DFT results

| formula | symmetry | system | theory | result |
|---|---|---|---|---|
| Sc2RuCo | P4/mmm, #123 | - | SevenNet-0 (machine-learned potential) | formation energy -0.5 eV per atom |
| Fe2AlSi | P4/mmm | -2.4% biaxial strain in the (100) plane | HSE | lowest q = 0 optical phonon frequency ν_opt (minus sign if imaginary) 220.5 cm⁻¹ |
| W3Cr5 | P4/mmm | - | HISS+SOC | cell volume per atom 13 Å³ per atom |
| ordered NaIn0.5Al0.5S2 | I-4, #82 | - | GGA-PBEsol | cell volume per atom 24 Å³ per atom |
| Nb6PtAu | Pm-3 | - | MS1 | cell volume per atom 17 Å³ per atom |
| Au2InO4 | I41/a | - | HSE | formation energy -0.3 eV per atom |
| TiZn2Ge | P4/mmm, #123 | - | GGA-PBEsol | (ρλ)_avg over directions 13.51 10⁻¹⁶ Ω m²; in-plane ρ0 × λ (⊥ c) 12.69 10⁻¹⁶ Ω m²; ρλ product along [001] 15.51 10⁻¹⁶ Ω m²; Poisson's ratio (Voigt–Reuss–Hill average) 0.261; vL (polycrystal) 5.375 km/s; transverse sound velocity vt of the polycrystalline aggregate 3.057 km/s |
| ordered Cd0.2Mg0.8S0.8Se0.2 | I-4m2, #119 | -1.5% biaxial strain parallel to (110) | r²SCAN | out-of-plane strain ε⊥ for the (110) orientation 2.021 % |
| NaSr2InI2Br4 | P1, #1 | at 2 GPa | r²SCAN | theoretical density 4.404 g/cm^3; average nearest-neighbor distance 2.951 Å; shortest Br–neighbor distance in the first coordination shell 2.810 Å; longest Br bond length in the first coordination shell 3.616 Å; change in cell volume -15.39 % |
| zinc orthostannate (Zn2SnO4) | Cmmm, #65 | - | PBE0 | calculated band gap 3.2 eV |
| Au5Ag | P-62m, #189 | - | r2SCAN+SOC | average DOS within approximately ±0.2 eV of the Fermi level 0.286 states/eV per atom |
| Ta6NiPt | Pm-3, #200 | - | MS1 | average DOS within approximately ±0.2 eV of the Fermi level 0.954 states/eV per atom |